Calculated properties

At the rev-vdW-DF2//r2SCAN+rVV10 level, the reaction Zn-O-H* + ZnEt2 → Zn-O-ZnEt* + C2H6 (next cycle's ligand exchange; following O-H* + ZnMe2 → O-ZnMe* + CH4 and then O-ZnMe* + H2O → O-Zn(OH)* + CH4; the grafted Zn is bonded to one O and one OH of the surface) on α-cristobalite SiO2(101) with a single-silanol surface concentration of 4.9 × 10¹⁴ cm⁻² (1.63 nm² supercell) (remark: r2SCAN+rVV10 missed its lab check on barriers; a barrierless path may exist; the reference surface relaxed to a lower form) shows an E_act (adsorbed reactants → TS) of 1.08 eV, a TS energy relative to isolated reactants of 0.51 eV, a reverse activation barrier Ea,r with respect to the adsorbed products of 1.60 eV and a maximum rise in energy from any state to a later one on the full reaction and desorption profile of 1.08 eV. According to rev-vdW-DF2, the band of the antisymmetric Hf-O stretch of OH bonded to two Hf (mixed with the bend of OH bonded to two Hf; symmetric Hf-O stretch of OH bonded to two Hf; 2 modes per cell) at the reacting site after the step O-H* + O-HfCl3* → (O)2HfCl2* + HCl (earlier: HfCl4 binds at O-H and loses Cl as HCl) on amorphous HfO2 slab bearing 6.7 OH per square nanometer of surface (cell area 1.2 nm²) (remark: one small patch, and a learned potential made the glass; the product may have lower forms) has a mean bond distance of the stretching bonds of 2.127 Å. According to r2SCAN meta-GGA, a Zn atom (bonded to 5 O; 3.24 Å from the defect) at interstitial H (charge -1; as a hydroxyl; nearest metals Ga at 2.4 Å, Zn at 2.5 Å, Ga at 2.8 Å, In at 2.8 Å and Zn at 3.0 Å) in In-Ga-Zn oxide (amorphous, 1:4:1 metal atomic ratio) (remark: not checked against measurements; a learned potential made the glass; metals trap two of the electrons, and in HSE06 such forms are almost never as stable as charge +1; without the cell's charged background, about 0.2 eV higher per unit of positive charge; with the core hole its sign may differ) has a Zn 1s XPS binding energy shift (initial-state approximation) referenced to the mean of all Zn sites in the defect-free film of 0.17 eV and an initial-state Zn 1s core-level binding energy shift relative to the same atom in the defect-free structure of 0.12 eV. At the RPBE on r2SCAN geometries level, Zr migration by the vacancy mechanism in W in Pm-3n (on W's site, paired with a vacancy of W) (remark: the same calculation in r2SCAN missed its lab check on differences between solutes) shows an intrinsic diffusion activation energy (equilibrium vacancies) of 6.39 eV and a Q at fixed vacancy concentration of 2.92 eV. According to HSE06 hybrid DFT, monoclinic (P21/c) HfO2 with Si on 6.25% of the cation sites and Ti on 6.25% of the cation sites (stress-free, one quasi-random Hf28Si2Ti2O64 cell) (remark: the monoclinic phase is strongly distorted; a more distorted form of the stress-free monoclinic phase is lower) has a ⟨ε^S⟩, static relative permittivity of 18.6, an ε_min^S (static, smallest principal value) of 15.6, an intermediate principal value of the clamped static dielectric tensor of 19.1 and a greatest principal value of the static relative permittivity tensor at zero strain change of 21.1. At the r2SCAN meta-GGA level, an O atom (bonded to 1 Ga and 3 Zn; 3.03 Å from the defect) at an O vacancy (charge 0; the missing O was bonded to 2 Ga and 2 Zn; nearest metals Ga at 1.2 Å, Ga at 1.6 Å, Zn at 2.4 Å, Zn at 2.4 Å and Zn at 3.4 Å) in amorphous oxide of Ga and Zn in the atomic ratio 1:1 (remark: such values missed their lab check; a learned potential made the glass) shows a C_Q (e²qQ/h) of ¹⁷O of -2.57 MHz and an EFG asymmetry parameter η of 0.31. At the r2SCAN+rVV10 level, the band of the O-H stretch of weakly hydrogen-bonded OH bonded to two Zn (the lower in wavenumber of 2 such; one mode per cell) at the reacting site before the step O-MoO2Cl* + H2O → O-MoO2(OH)* + HCl (earlier: MoO2Cl2 binds at O-H and loses Cl as HCl) on amorphous InGaZnO4 slab bearing 6.9 OH per square nanometer of surface (cell area 1.2 nm²) (remark: such values missed their lab check in r2SCAN+rVV10; one small patch, and a learned potential made the glass; rough for a hydrogen-bonded group) shows an anharmonic frequency (Morse estimate) of 3493 cm-1. At the HSE06 hybrid DFT level, interstitial hydrogen near the interface between amorphous Al2O3 and bixbyite In2O3(001) (0.9 Å into the bixbyite In2O3 from interface 1, bonded to 1 O at charge +1, bonded to 1 Al + 1 In at charge -1, Fermi level at the VBM of bixbyite In2O3, against H2 molecules) (remark: one site in one model; includes a wider rearrangement of the stack; its depth differs with its charge; not checked against measurements) shows a ΔEf, charge state +1 of -3.65 eV.